Crystal	Symmetry	Case	Method	Remark	Surface energy per unit area [J/m^2]
Sc3AsTe	P21/m	(010) surface, 5.9 Å film	r2SCAN+rVV10	-	1.38
Sr₂Sb₂Te(101) surface	I4/mmm	4.2 Å thick layer	DFT-HSE06	doubtful: it includes the strain energy of another functional's geometry	0.33
Nb₅Al₃(101) surface	I4/mcm	9.1 Å thick layer	DFT-PBEsol	-	2.30
Nb₃PdS₆(112̄0) surface	R3̄	11.6 Å thick layer	HSE12s	doubtful: it includes the strain energy of another functional's geometry	0.26
CrB-type manganese monoboride(001) surface	-	8.8 Å thick layer	PET-OMat-S (machine-learned potential)	-	3.14
Ta₃Mo₅(100) surface	I4mm	4.5 Å thick layer	EAM (force field)	-	2.13
B19 VPt(001) surface	-	4.7 Å thick layer	MEAM (force field)	-	2.33
CsBrF₆ (cesium hexafluorobromate)	R3̄m	(112̄0) slab, 5.8 Å thick layer	PET-MAD-S 1.6 (machine-learned potential)	-	0.13
TaNbVW(110) surface	F4̄3m	11.2 Å thick layer	DFT (LDA)	doubtful: it includes the strain energy of another functional's geometry	2.81
ordered Hf₀.₇₅Ti₀.₂₅As(112̄0) surface	P3m1	3.7 Å thick layer	SOGGA	doubtful: it includes the strain energy of another functional's geometry	1.32
L10 PtHg(110) surface	-	4.2 Å thick layer	WC	doubtful: it includes the strain energy of another functional's geometry	1.63
MoIr₂Al(110) surface	P4/mmm	6.0 Å thick layer	MS-PBEl	doubtful: it includes the strain energy of another functional's geometry	3.04
LuCu₂Si₂(100) surface	I4/mmm	5.8 Å thick layer	DFT-PBEsol	-	1.89
KPtF6	R-3m	(11-20) surface, 7.6 Å film	DFT-r2SCAN	-	0.13
Ca₂Pd₂Cu(100) surface	Immm	6.4 Å thick layer	DFT-PBEsol	-	1.15
Pt₂Ni₃(101) surface	I4/mmm	7.9 Å thick layer	DFT-HSE06	doubtful: it includes the strain energy of another functional's geometry	1.86